crystal; symmetry; theory; electronic density of states near the Fermi level (within about 0.2 eV) [states/eV per atom]; spin polarization ratio near the Fermi energy [%]; largest local spin magnetic moment μ_spin [μ_B]
Co3PdNi4; #12; GGA-PBEsol; 1.131; -72.08; 1.724